First-principles data

Task: estimate the r2SCAN meta-GGA result for Fr₂(HF₂)F₂ in P4/mmm.
Answer: splitting between the top valence band and the next same-spin band 0.00 eV